Simulation summary

Calculations on Mg3Zn4Te7 in R3m with PET-OMat-S (machine-learned potential) yield a lowest ω_opt(Γ) (< 0 if imaginary) of 19.86 cm^-1, a lattice thermal conductivity at 300 K, averaged over x, y and z of 7.387 W m-1 K-1, a κL (⊥ c, 300 K) of 7.323 W m-1 K-1, a phonon thermal conductivity along the c-axis at 300 K of 7.516 W m-1 K-1 and an average κL at 300 K (isotopically pure) of 7.591 W m-1 K-1.
Calculations on ordered Mg0.75Zn0.25Au in No. 123 with HSE yield a computed bandgap of 0.0 eV.
Calculations on Pt1 Se6 Sn2 in No. 162 (+1.5% biaxial strain in the (0001) plane) with DFT-LDA yield an elastic strain energy of 3.895 meV per atom and an average in-plane stress (tensile positive) of 1.756 GPa.
Calculations on Cs2 I6 Pt1 in No. 225 with r²SCAN yield a lowest ω_opt(Γ) (< 0 if imaginary) of 25.81 cm^-1, a lattice thermal conductivity at 300 K, averaged over x, y and z of 0.244 W m-1 K-1 and an average κL at 300 K (isotopically pure) of 0.244 W m-1 K-1.
With r²SCAN+SOC, we obtain for Cl2 Fe2 O1 S2 Sr2 in No. 139 (-2% uniaxial strain along [001]) a magnetization M of 0.9 μB per atom.
With WC, we obtain for Cu4 In1 La1 in No. 65 a DOS within ~0.2 eV of EF of 0.543 states/eV per atom.
With SevenNet-l3i5 (machine-learned potential), we obtain for Pb1 Te1 in No. 194 (-0.8% uniaxial strain along [11-20]) an elastic strain energy of 0.245 meV per atom and a uniaxial stress (+ tensile, − compressive) of -0.277 GPa.
Calculations on Cu1 Ga1 Zn2 in No. 194 (on the lattice of RhZn2Ga) with HSE yield a computed bandgap of 0.0 eV.
Calculations on In4GaP4Bi in Imm2 with r²SCAN+SOC yield an E_form of -0.3 eV atom⁻¹.
With GGA-PBEsol, we obtain for Ba2 Ga3 Si1 in No. 191 (-1% biaxial strain in the (11-20) plane) (remark: without LO-TO splitting) a highest phonon wavenumber at q = 0 (without LO–TO splitting) of 325 cm^-1.
Calculations on Al1 Ta2 Zn1 in No. 38 (+2% biaxial strain in the (001) plane) with r²SCAN yield a lattice constant a of 4.194 Å, a lattice parameter b of 3.039 Å, a length of lattice vector c of 10.42 Å, a D_calc of 11.35 g/cm^3, an average nearest-neighbor distance ⟨dNN⟩ of 2.624 Å and a d_min(Ta–first shell) of 2.721 Å.
Calculations on ordered AgInTe0.5S1.5 in No. 5 with HSE12s yield a computed bandgap of 1.4 eV.
Calculations on K4Be4AsP3 in Imm2 with GGA-PBEsol (remark: without LO-TO splitting) yield a highest phonon wavenumber at q = 0 (without LO–TO splitting) of 624 cm^-1.
With r²SCAN, we obtain for I4 Li1 Na2 Tl1 in No. 65 a mean atomic volume of 35 A^3/atom.
Calculations on Ag5 Ca1 Si1 in No. 123 with optB88-vdW (remark: doubtful: it includes the strain energy of another functional's geometry) yield an E_form of 0.0 eV atom⁻¹.
With r²SCAN, we obtain for B1 Ga1 P2 in No. 156 (+1.5% biaxial strain in the (0001) plane) a lowest ω_opt(Γ) (< 0 if imaginary) of 75.07 cm^-1.
With DFT-LDA, we obtain for In4AsSb3 in Pmm2 (+2% biaxial strain in the (001) plane) (remark: doubtful: differences from other cells or methods may come from unequal k-meshes, smearings or other settings) a lowest ω_opt(Γ) (< 0 if imaginary) of 38.68 cm^-1.
Calculations on Mo1 Ni1 P2 in No. 194 with optB88-vdW yield a DOS within ~0.2 eV of EF of 0.320 states/eV per atom.
With LAK, we obtain for TaRh3 in P63/mmc an E_form of -0.6 eV atom⁻¹.
Calculations on CdSrMgMoO6 in F-43m with r²SCAN+D3(BJ) yield a lowest ω_opt(Γ) (< 0 if imaginary) of -266.5 cm^-1 and a signed birefringence (nε − nω) of 0.000.
With HSE03, we obtain for Rh9 Ta2 Zr1 in No. 164 (+1% uniaxial strain along [11-20]) a mean atomic volume of 15 A^3/atom.
With r²SCAN, we obtain for In2 O6 Sc1 Y1 in No. 1 a lowest ω_opt(Γ) (< 0 if imaginary) of 94.39 cm^-1, a direction-averaged optical dielectric constant of 4.152 and a polarization-averaged long-wavelength refractive index of 2.038.
With r²SCAN, we obtain for Ag1 F6 K2 Na1 in No. 225 (on the lattice of K2NaCuF6) (remark: doubtful: the cells may be in different spin or electronic states, so their differences needn't come from the stated change; without LO-TO splitting) a highest phonon wavenumber at q = 0 (without LO–TO splitting) of 573 cm^-1.
Calculations on Ag2 Cd1 Ge1 S4 in No. 121 (+2% uniaxial strain along [100]) with GGA-PBEsol yield a lowest ω_opt(Γ) (< 0 if imaginary) of 34.91 cm^-1.